* Mg3 N2 [P63/mmc], -0.75% biaxial strain in the (0001) plane: PBEsol V/N 12.4 A^3/atom
* Ti4GeC2S [P-6m2]: rMS-RPBEl N(E) within ~0.2 eV of EF 0.388 states/eV per atom